First-principles data

| Compound | Space group | System | Functional | Remark | Result |
|---|---|---|---|---|---|
| co-substituted antipolar Pbca-ZrO2 with Y at a cation fraction of 12.5% and F at an anion fraction of 6.25% | - | unstressed, disorder represented by a single Zr28Y4O60F4 quasirandom cell | HSE06 on r2SCAN+rVV10 geometries | not checked against measurements | energy referenced to the polar Pca21 structure -6.5 meV per formula unit |
| β-phase Si3N4 (0001) surface with areal densities of 6.0 NH2/nm² and 6.0 NH/nm² | - | band of the bend of NH bonded to two Si (the lower in wavenumber of 2 such; 2 modes per cell) at the reacting site before the step N-H* + MoF6 → N-MoF5* + HF, in-plane cell area of 1.5 nm² | rev-vdW-DF2 | such values missed their lab check in r2SCAN+rVV10 | intensity-weighted centroid of the harmonic frequencies 785 cm^-1 |
| aqueous cleavage of the B-N bond of B(OH)2-NHBH2 (a cluster model of boron nitride) by HF2⁻ | - | microsolvated by 3 extra waters, 1 mol/L etchant, associative route | PBE0-D3(BJ)/SMD//B3LYP-D4 | this method missed its lab check | G_rel of the reactant complex (RC) at 25 °C, with the infinitely separated reactants set to zero 15.9 kJ/mol; G(TS1) − G(separated reactants) for B–F formation at 25 °C 53.9 kJ/mol; relative Gibbs energy of intermediate 1 (adduct, 25 °C, separated reactants = 0) 30.0 kJ/mol; ΔG‡(TS2, H transfer) measured from the separated reactants at 25 °C 66.3 kJ/mol; ΔG(separated reactants → adduct Int2) at 25 °C 63.5 kJ/mol; ΔG of the product complex vs. separated reactants (25 °C) -22.5 kJ/mol |
| O vacancy near the amorphous HfO2/amorphous Al2O3 interface | - | site in the amorphous Al2O3 film, 4.2 Å off interface 2, CN = 3 (Al) | r2SCAN | one site in one model; a nearby site is lower; a lower state of another sort isn't counted; a lower structure may be missing; the same calculation in HSE06 missed its lab check | E(+2/0) − EV, with EV of amorphous HfO2 2.85 eV |
| amorphous HfO2 with 6.7 OH per nm² | - | dichlorobis(cyclopentadienyl)hafnium adsorbed on a full inhibitor layer of (dimethylamino)trimethylsilane (bound by SiMe3(NMe2) + H* → SiC3H9* + C2H7N; 2.5 per nm²), less one molecule per cell,, 1.19 nm² cell | optB88-vdW//r2SCAN+rVV10 | not checked against measurements; one patch of a glass that a learned potential made | molecular adsorption energy, E(surface + molecule) − E(surface) − E(molecule) -1.31 eV |
| BCC Mo asymmetric tilt GB (Σ3, GB planes (55-1)/(117), tilt axis [1-10]) | - | - | r2SCAN | not checked against measurements | W_sep (work of separation) 5.00 J/m2 |
| a free-standing (011) film of 8 cation layers cut from monoclinic (P21/c) ZrO2 | - | with 2 × (O replaced by 2 F) on each face per 38 Å² cell | r2SCAN+rVV10 | not checked against measurements | interlayer spacing between cation layers 1 and 2 (numbered from the surface, averaged over both faces) 1.595 Å; interlayer spacing between cation layers 2 and 3 (numbered from the surface, averaged over both faces) 2.122 Å; interlayer spacing between cation layers 3 and 4 (numbered from the surface, averaged over both faces) 1.585 Å; interlayer spacing between cation layers 4 and 5 (numbered from the surface, averaged over both faces) 2.136 Å |
| amorphous gallium zinc oxide with an atomic Ga:Zn ratio of 1:5 | - | Zn atom (bonded to 4 O; 3.49 Å from the defect) at an O vacancy holding one H (charge +1; as H on metal; the missing O was bonded to 2 Ga and 1 Zn; nearest metals Ga at 1.7 Å, Zn at 1.8 Å, Ga at 3.0 Å, Zn at 3.5 Å and Zn at 3.5 Å) | r2SCAN | such values missed their lab check; a learned potential made the glass; includes a lasting rearrangement of the glass | electric quadrupole interaction constant C_Q(⁶⁷Zn) -27.2 MHz; electric field gradient asymmetry parameter 0.39 |
| pristine (001) facet of C54-type TiSi2 | - | O atom (bonded to O, and to Ti of the surface) of intact adsorbed O2, coverage 0.64 × 10¹⁴ cm⁻² | RPBE ΔSCF on r2SCAN+rVV10 geometries | its lab check passed, but had no case like this; the thin slab distorts; the surface is metastable, as it has a lower form; at best metastable, as a reacted form is lower | O 1s core-level binding energy (CLBE, Fermi-level reference, aligned to one measured peak) 531.14 eV |
| rutile cell of 8 TiO2 formula units in which 1 Gd and 1 Ta occupy Ti sites | - | space group P1, lowest-energy configuration sampled, fully relaxed at zero pressure, a ≤ b in the parent rutile frame | LDA | not checked against measurements; undoped rutile TiO2 comes out much too soft; includes local shifts around the defects | average polar displacement of Ti along a 0.057 Å; mean polar displacement Δ_Ti along b 0.009 Å; mean Ti polar displacement ⟨uc⟩ 0.005 Å |
| hydroxylated wurtzite ZnO(0001) (5.6 bridging OH/nm²) | - | C atom (in C2H6GaO; bonded to 2 H, C and Ga) of the adsorbed product of the step O-GaEt2* + H2O → O-GaEt(OH)* + C2H6 (earlier: GaEt3 binds at O-H and loses Et as C2H6), coverage 0.92 × 10¹⁴ cm⁻² | PBEsol ΔSCF on r2SCAN+rVV10 geometries | its lab check passed, but had no case like this; the slab has an unscreened polarization field; the slab's own field lowers the top's lines by roughly 0.2 eV against the substrate's; the product may have lower forms | EB(C 1s) (adsorbate-free surface E_vac = 0, calibrated to one experimental line) 287.69 eV |
| Si–Sn bond oxidation by peracetic acid in water (SiF3–SnH3 cluster model of SiGeSn) | - | 3 additional explicit water molecules, 1 M etchant, stepwise oxidation | ωB97M-V/C-PCM//B3LYP-D4 | this method missed its lab check; the change with temperature is unreliable | base-10 logarithm of the per-bond Eyring rate in s⁻¹ at 80 °C and an etchant concentration of 1 mol L⁻¹ 2.8 |
| wurtzite Al0.83Sc0.17N with La on 4.17% of the cation sites | - | stress-free, one quasi-random Al38Sc8La2N48 cell | r2SCAN | - | c-axis longitudinal speed of sound under open-circuit conditions 9.37 km s⁻¹ |
| Mo(N(CH3)2)4(NH2) adsorbed on Mo/N-terminated β-Mo2N(001) | - | - | optB88-vdW//rev-vdW-DF2 | the same calculation in rev-vdW-DF2 missed its lab check | formation energy relative to Mo(s), CH4(g), NH3(g) and H2(g) 3.52 eV |
| amorphous indium zinc oxide with an atomic In:Zn ratio of 1:5 | - | Zn atom (bonded to 4 O; 2.40 Å from the defect) at interstitial H (charge +1; as a hydroxyl; nearest metals Zn at 2.4 Å, Zn at 2.5 Å, Zn at 2.5 Å, Zn at 2.6 Å and Zn at 2.7 Å) | HSE06 on r2SCAN geometries | such values missed their lab check; a learned potential made the glass; includes a lasting rearrangement of the glass | electric quadrupole interaction constant C_Q(⁶⁷Zn) -16.9 MHz |
| zinc-blende AlAs | F-43m | interstitial K | r2SCAN | - | minimum K–Al interatomic distance in charge state +1 2.69 Å |
| 4H-SiC | - | pair made of substitutional Ti on the Si site and a Si vacancy, 4H polytype, charge -3, spin 1/2, on the hexagonal site of Si and the quasi-cubic site of Si, about C1 symmetry, nucleus: Ti with 4 C at 1.85 to 2.19 Å, part of the defect, 4.32 Å from the atom with the most spin | HSE06 | not checked against measurements | ⁴⁷Ti quadrupolar coupling constant -47.7 MHz; asymmetry parameter η 0.79 |
| appearance of Cl⁺ from gaseous WCl4(OH) under electron impact (co-products: WCl3(OH) + 2 e⁻) | - | - | PBE0-D3(BJ)//ωB97X-D3(BJ) | not checked against measurements | 0 K thermochemical threshold energy 16.18 eV |
| amorphous gallium zinc oxide with an atomic Ga:Zn ratio of 5:1 | - | Ga atom (bonded to 5 O at 1.90 to 1.99 Å) (the lower in coupling of 2 such), non-defective cell, melt-quench realization 2 | LAK on r2SCAN geometries | such values missed their lab check; a learned potential made the glass | ⁷¹Ga C_Q -14.3 MHz |
| initially clean cubic TaN(100) after adsorption of 1.3 O atoms per nm² | - | surface area of 0.77 nm² per cell | r2SCAN+rVV10 | a rebuilt layer, which a real surface needn't reach; the starting surface has a lower form | no. of broken back bonds (whole cell) 1 |
| Cu | Fm-3m | Li on Cu's site at the intrinsic stacking fault on (111) | r2SCAN | - | lithium Bader net charge at the nearest site to the fault plane 0.84 e; nearest-neighbour distance of Li at the site closest to the fault plane 2.538 Å; Q_Bader(Li), far from the fault 0.84 e; nearest-neighbor distance of Li far from the fault 2.539 Å; relaxation volume at a bulk-like site far from the fault plane 0.4 Å3 |
| gaseous PtBr3 | - | - | PBE0-D3(BJ) | - | dipole moment of the molecule, μ 0.17 D; HOMO level -7.67 eV; computed H-L gap 2.30 eV; zero-point energy (ZPE) 5.8 kJ/mol; entropy at 298 K and standard pressure 382 J/(mol K); harmonic frequency of the strongest IR band 288 cm^-1 |
| orthorhombic lanthanum aluminum germanide (La2Al3Ge4) | Cmce | at the r2SCAN equilibrium geometry, lattice constants ordered a < c < b | r2SCAN + spin-orbit coupling | - | a-axis ρ₀λ figure of merit in the constant-mean-free-path approximation 17.6 ×10⁻¹⁶ Ω m²; product of bulk resistivity and electron mean free path for current along b, with constant mean free path 50.7 ×10⁻¹⁶ Ω m²; (ρ₀λ)_c, constant mean free path 34.1 ×10⁻¹⁶ Ω m²; ρ·λ (constant-MFP model, with ρ taken as 3/Tr σ) 28.4 ×10⁻¹⁶ Ω m² |
| 16-formula-unit cell of α-PbO2-phase TiO2 containing 1 Be and 2 Ta in place of Ti atoms | - | most stable of the configurations tested, unstressed | HSE06 on r2SCAN+rVV10 geometries | the same calculation in r2SCAN+rVV10 missed its lab check; the rutile cell is partly reconstructed; the rutile cell can't hold a distortion that may lower it; the α-PbO2-type cell is partly reconstructed; these methods wrongly put other TiO2 phases below rutile; the α-PbO2-type cell's phonons weren't tested | total energy with respect to the rutile phase 12.8 meV per formula unit |
| low-density amorphous InGaZnO4 (5.24 g/cm³) | - | In atom (neighbours O at 2.08, 2.08, 2.15, 2.21 and 2.31 Å; nearest metal In at 3.00 Å), non-defective cell, melt-quench realization 6 | HSE06 ΔSCF on r2SCAN geometries | not checked against measurements; a learned potential made the glass | In 3d chemical shift in binding energy, referenced to the average of all In sites in the defect-free film 0.11 eV |
| diamond cubic Si | - | Ta interstitial, charge 0, spin 1/2, about C3v symmetry, nucleus: Si with 4 Si at 2.34 to 2.35 Å, 4.53 Å from the atom with the most spin, mean of 3 alike | HSE06 | sensitive to the k-mesh; the isotropic part lacks core polarization | smallest-magnitude principal value of the ²⁹Si hyperfine tensor -16.0 MHz; ²⁹Si hyperfine parameter A2 (principal values ordered by magnitude) -16.0 MHz; largest-magnitude principal component of A(²⁹Si) -17.7 MHz |
| HfZrO4 | Pc | Ag on Hf's site, an ordered alloy, in its lowest form at each charge | r2SCAN | the supercell may bias an open shell's anisotropy; not checked against measurements | strain derivative of the defect formation energy, dE_f/dε, for biaxial tension in the (001) plane, q = -2, EF at the VBM -57 meV/%; dE_f/dε (uniaxial stress ∥ [100], tensile ε > 0, q = -2, EF = E_VBM) 8 meV/% |
| gas-phase CdH homolysis to Cd and H | - | - | r2SCAN-D4//ωB97X-D3(BJ) | not checked against measurements | ΔE_diss(0 K) 0.92 eV |
| hexagonal gallium nitride (GaN) | P6_3mc | IDB* inversion domain boundary on (10-10), image separation of 30 Å | HSE06 on r2SCAN geometries | not checked against measurements; a shift away from the gap comes only from the repetition | computed band-gap shrinkage -0.001 eV; valence band maximum relative to that of the perfect crystal 0.011 eV; conduction band offset relative to the perfect crystal (positive upward) 0.013 eV |
| amorphous indium gallium oxide with an atomic In:Ga ratio of 1:2 | - | Ga atom (bonded to 4 O; 3.30 Å from the defect) at an O vacancy holding one H (charge +1; as H on metal; the missing O was bonded to 4 Ga; nearest metals Ga at 1.8 Å, Ga at 2.0 Å, Ga at 2.2 Å, Ga at 2.2 Å and Ga at 3.3 Å) | r2SCAN | such values missed their lab check; a learned potential made the glass | ⁷¹Ga C_Q -20.1 MHz; electric field gradient asymmetry parameter 0.51 |
| pseudomorphic Ir on Os(0001) | - | - | rev-vdW-DF2 | the same calculation in r2SCAN+rVV10 missed its lab check on wetting | formation energy per atom of monolayer 1 relative to the unstrained bulk metal (negative = wetting) -0.34 eV; ΔE per atom for adding monolayer 2 from unstrained bulk metal 0.06 eV; ΔE per atom for adding monolayer 3 from unstrained bulk metal 0.06 eV; excess surface energy of the monolayer-covered substrate over the bare substrate, bulk-metal reference -0.83 J/m2; first-layer binding energy per atom with respect to isolated gas-phase atoms (positive if bound) 8.05 eV; energy per atom to bury the first monolayer beneath the top substrate layer 0.48 eV |
| CsCl-type RuAl Σ3 (111)[1-10] symmetric tilt boundary with Mn replacing Ru | - | solute coverage of 3.24 nm⁻² | PBEsol + Landauer transport | the same calculation in r2SCAN missed its lab check on pure metals' clean boundaries; the functionals differ widely on the added resistance; what a magnetic solute adds depends strongly on the functional; may not be converged | RA_doped − RA_clean 0.030 fΩ m²; RA product 1.52 fΩ m²; mean electron reflection probability 67.9 %; Landauer–Büttiker conductance per unit area 0.4453 ×10¹⁵ S/m² |